Ga3AlSb4 (space group Cm), (001) biaxial strain, ε∥ = +2.4%, ε⊥ = 0 / PBEsol / E(ε) − E(0): 11.52 meV/atom / ⟨σ∥⟩ (tension positive): 2.619 GPa